Relaxed structures from a DFT study of these cases:
- MoO2Cl2 adsorbed on a full inhibitor layer of aniline (bound by aniline → C6H6N* + ½ H2; 3.5 per nm²) on W(110), with half a layer of O in threefold hollows (2×1)
- the reaction MoO2Cl2 → MoO2Cl* + Cl* at a full inhibitor layer of aniline (bound by aniline → C6H6N* + ½ H2; 3.5 per nm²) on W(110), with half a layer of O in threefold hollows (2×1)
- the reaction MoO2Cl2 → MoOCl2* + O* at a full inhibitor layer of aniline (bound by aniline → C6H6N* + ½ H2; 3.5 per nm²) on W(110), with half a layer of O in threefold hollows (2×1)
- the reaction [C6H6N]* + MoO2Cl2 → Cl* + [C6H6N]MoO2Cl at a full inhibitor layer of aniline (bound by aniline → C6H6N* + ½ H2; 3.5 per nm²) on W(110), with half a layer of O in threefold hollows (2×1)
- MoO2Cl2 adsorbed on a full inhibitor layer of aniline (bound by aniline → C6H6N* + ½ H2; 3.5 per nm²), less one molecule per cell, on W(110), with half a layer of O in threefold hollows (2×1)
- the reaction MoO2Cl2 → MoO2Cl* + Cl* at a full inhibitor layer of aniline (bound by aniline → C6H6N* + ½ H2; 3.5 per nm²), less one molecule per cell, on W(110), with half a layer of O in threefold hollows (2×1)

They can include metastable forms and reference structures, such as a clean host or a free molecule. Learned potentials proposed many of the starting structures, and made any amorphous part.

A slab (C30Cl2H30MoN5O14W96), relaxed in r2SCAN+rVV10 with the first 48 atoms held:
178
Lattice="13.7798 0 0 -3.9889 12.308 0 0 0 25" pbc="T T F"
W 4.714 0.513 6
W 11.604 0.513 6
W 0.363 1.538 6
W 7.253 1.538 6
W 2.901 2.564 6
W 9.791 2.564 6
W 5.439 3.59 6
W 12.329 3.59 6
W 1.088 4.615 6
W 7.978 4.615 6
W 3.626 5.641 6
W 10.516 5.641 6
W -0.725 6.667 6
W 6.165 6.667 6
W 1.813 7.692 6
W 8.703 7.692 6
W -2.538 8.718 6
W 4.351 8.718 6
W 0 9.744 6
W 6.89 9.744 6
W 2.538 10.77 6
W 9.428 10.77 6
W -1.813 11.795 6
W 5.077 11.795 6
W 0 0 8.235
W 6.89 0 8.235
W 2.538 1.026 8.235
W 9.428 1.026 8.235
W 5.077 2.051 8.235
W 11.967 2.051 8.235
W 0.725 3.077 8.235
W 7.615 3.077 8.235
W 3.264 4.103 8.235
W 10.154 4.103 8.235
W -1.088 5.128 8.235
W 5.802 5.128 8.235
W 1.45 6.154 8.235
W 8.34 6.154 8.235
W 3.989 7.18 8.235
W 10.879 7.18 8.235
W -0.363 8.205 8.235
W 6.527 8.205 8.235
W 2.176 9.231 8.235
W 9.066 9.231 8.235
W -2.176 10.257 8.235
W 4.714 10.257 8.235
W 0.363 11.282 8.235
W 7.253 11.282 8.235
W 6.14 6.669 10.449
W 4.711 0.515 10.462
W 11.602 0.506 10.459
W 0.356 1.528 10.495
W 7.245 1.532 10.484
W 2.876 2.575 10.452
W 9.773 2.571 10.452
W 5.423 3.596 10.487
W 12.321 3.587 10.487
W 1.087 4.616 10.485
W 7.972 4.615 10.468
W 3.608 5.638 10.491
W 10.521 5.626 10.479
W -0.721 6.666 10.479
W 1.806 7.7 10.496
W 8.675 7.696 10.47
W -2.543 8.714 10.466
W 4.356 8.722 10.463
W -0.019 9.736 10.507
W 6.883 9.736 10.488
W 2.508 10.774 10.451
W 9.415 10.771 10.482
W -1.813 11.811 10.482
W 5.065 11.802 10.48
W 11.865 2.149 12.602
W 4.954 2.156 12.612
W 8.197 6.265 12.589
W 10.85 7.082 12.628
W 4.59 10.372 12.599
W 6.798 0.028 12.731
W 2.558 0.984 12.669
W 9.445 1.029 12.665
W 7.655 3.077 12.743
W -1.055 5.138 12.732
W 5.822 5.12 12.681
W 1.396 6.256 12.662
W 4.052 7.187 12.735
W 2.189 9.22 12.676
W 9.053 9.236 12.696
W -2.237 10.284 12.669
W 13.656 0.085 12.761
W 0.782 3.056 12.77
W 3.188 4.109 12.756
W 10.055 4.117 12.758
W 6.451 8.246 12.764
W 0.4 11.257 12.76
W 7.285 11.29 12.762
W -0.566 8.259 12.877
O 5.608 11.635 13.844
O 0.987 1.324 13.902
O 7.856 1.329 13.865
O -0.907 3.372 13.877
O 5.985 3.414 13.857
O 4.237 5.44 13.882
O 11.082 5.447 13.862
O 9.302 7.498 13.858
O 2.434 7.567 13.859
O 0.646 9.544 13.918
O 7.462 9.559 13.915
O -1.238 11.657 13.888
O 10.217 10.072 14.247
N 1.545 12.16 14.449
N 1.952 3.826 14.481
N 8.789 3.868 14.48
N 5.17 7.996 14.471
N 8.324 12.227 14.469
H 4.882 0.591 14.728
H 11.692 0.706 14.683
H 1.402 4.619 14.803
H 8.233 4.656 14.816
Cl 0.02 6.363 14.76
H 4.559 8.747 14.797
Mo -2.385 8.736 15.042
H 4.031 11.383 15.246
H 4.422 3.157 15.372
H 11.244 3.25 15.427
H 7.642 7.33 15.381
C 9.112 3.073 15.632
C 5.503 7.206 15.623
C 2.294 3.116 15.678
C 1.921 11.488 15.657
C 8.602 11.634 15.761
H 0.846 0.001 15.85
C 6.824 6.882 15.931
C 3.231 11.079 15.906
C 3.615 2.812 16.004
C 10.433 2.786 15.974
O -1.291 9.578 15.969
H 6.608 10.877 15.959
H 7.049 2.805 16.142
H 3.446 6.999 16.191
H 0.246 3.031 16.305
C 8.072 2.572 16.418
C 4.47 6.737 16.436
C 7.58 10.959 16.429
H -0.078 11.568 16.42
C 9.849 11.773 16.363
Cl 10.778 7.011 16.457
C 1.272 2.792 16.571
C 0.937 11.244 16.613
C 7.101 6.038 17.006
C 10.705 1.957 17.061
C 3.533 10.369 17.064
C 3.902 2.157 17.199
H 8.133 5.8 17.24
H 4.557 10.06 17.248
H 11.735 1.731 17.317
H 4.933 1.93 17.447
C 8.352 1.751 17.5
C 4.753 5.901 17.506
C 10.083 11.195 17.605
C 7.822 10.385 17.668
C 9.668 1.426 17.815
C 1.568 2.153 17.766
C 6.067 5.532 17.783
C 1.245 10.543 17.769
C 2.539 10.083 17.992
H 7.537 1.337 18.084
C 2.882 1.819 18.079
H 3.941 5.517 18.112
H -2.714 11.288 18.053
H 7.031 9.838 18.169
C 9.078 10.491 18.258
H 0.765 1.898 18.447
H 0.459 10.33 18.484
H 9.884 0.765 18.646
H 6.284 4.865 18.61
H 2.774 9.52 18.887
H 3.11 1.312 19.009
H 9.271 10.025 19.216
